Simulation summary

1. Pb3SSe2 (I4/mmm): HSE06@PBE calculated VBM–CBM gap 0.54 eV
2. HfSi (Cmmm): DFT (PBE) DOS near E_F (about ±0.2 eV) 0.472 states/eV per atom, Fermi-surface average of v_F 4.984 10⁵ m/s
3. chalcopyrite LiInTe₂: SevenNet-l3i5 (machine-learned potential) volume per atom 34.1 Å³/atom
4. orthorhombic BiNbN₂Cl₂ (No. 65): SevenNet-l3i5 (machine-learned potential) lowest optical-branch frequency at the BZ center (negative for an imaginary mode) -253.8 1/cm